First-principles data

fluorinated monoclinic HfO2(-111), with 18.3 F per nm², I atom (in HfI3; bonded to Hf; one of 3 alike) of reacted HfI4 (split into HfI3 (on F) and I (on Hf)), coverage 0.76 per nm² by r2SCAN on r2SCAN+rVV10 geometries (remark: the surface is metastable, as it has a lower form; other products may be lower) => Bader charge of I (ground state) -0.48 e, Bader charge of I (with the core hole, counting its charge) 0.16 e, adsorbate's gain of Bader electrons with the core hole (which overstates the charge transfer) 0.15, range of the initial-state I 3d5/2 shifts over the like atoms (highest less lowest) 0.05 eV